Calculated properties

crystal & system & theory & remark & result \\
\hline
isolated neutral La–Pb atom pair & spin-polarized (unrestricted), lowest state found & scalar-relativistic r2SCAN & spin-contaminated, so the true ground state's may differ & net number of unpaired spins (0.7 Å apart) 1; net number of unpaired spins (1 Å apart) 1 \\
isolated neutral Os–Ir atom pair & spin-polarized (unrestricted), lowest state found & scalar-relativistic CCSD(T) & unlike r2SCAN's & net number of unpaired spins (1.2 Å apart) 1; net number of unpaired spins (1.8 Å apart) 1 \\